Calculated properties

Crystal; Symmetry; System; Method; Remark; Total magnetic moment per cell [μ_B]; Maximum local spin moment [μ_B]
InGaSe2; R3m; Sb substituting for Se (next to 3 In), 12.5% Sb; DFT-HSE06; doubtful; 0.250; 0.079